r2SCAN+D4 predicts that IrAsBr (P-3m1) has a magnetic moment per atom of 0.00 μB/atom. DFT-r2SCAN predicts that ordered KMoBr2.5Cl1.5 (C2) has a magnetic moment per atom of 0.00 μB/atom.